First-principles data

crystal & case & method & remark & nonlocal dispersion term of the adsorption energy [eV] & zero-point energy change on adsorption [eV] & highest harmonic wavenumber of the adsorbate [cm-1] \\
\hline
NH2 on the (111) face of fluorinated bixbyite In2O3 with 10.1 F/nm² & associative (non-dissociative) adsorption at 0.56 nm⁻² & r2SCAN+rVV10 & a self-trapped state could be lower; the gap nearly closes, so it's sensitive to the cell and method; one of several forms of this termination; a bond of the surface opens & -0.17 & 0.28 & 3470 \\